DFT results

Al4B2N4AsP [Cm] by PBEsol => volume 11.4 Å³ per atom
Cu2ZnPbTe4 [Aem2] by MACE-MPA-0 (machine-learned potential) => volume 30.8 Å³ per atom